| Formula | Space group | Case | Functional | Result |
|---|---|---|---|---|
| H<sub>3</sub>Se<sub>2</sub> | P1, No. 1 | at 2 GPa | B3LYP | theoretical band gap 3.57 eV |
| CrRu<sub>2</sub>Rh<sub>6</sub> | C2/m, No. 12 | (001)-plane biaxial strain: +1.2% | HSEsol | density of states within about 0.2 eV of the Fermi level 0.748 states/eV per atom; energy relative to the unstrained cell 7.429 meV/atom; mean in-plane stress, positive in tension 7.393 GPa |
| BaSrTi2O6 | P4/mmm | - | rigid-ion Morse (force field) | volume 12.4 Å³ per atom |
| MoNi2Si2 | I4/mmm | - | SevenNet-l3i5 (machine-learned potential) | formation energy -0.30 eV per atom |
| Ba<sub>2</sub>BiNbO<sub>6</sub> | C2/m, No. 12 | - | MACE-MPA-0 (machine-learned potential) | formation energy -2.59 eV per atom |
| Al<sub>2</sub>SSe<sub>2</sub> | Cc, No. 9 | +0.5% uniaxial strain parallel to [001] | r2SCAN | volume 24.4 Å³ per atom |
| HfPo | P6<sub>3</sub>/mmc, No. 194 | - | r2SCAN | mean Fermi velocity 2.289 10⁵ m/s |
| MnCoLi<sub>2</sub> | P4/mmm, No. 123 | - | rVV10 | magnetic moment 1.01 μB per atom |